Within LDA, SnPt$_2$S$_2$Te$_3$Se (Cm) (remark: doubtful: it includes the strain energy of another functional's geometry) is found to have an alloy formation enthalpy from the C2/m parent compounds SnPt$_2$S$_2$Se$_4$ and SnPt$_2$S$_2$Te$_4$ of 21.67 meV/atom.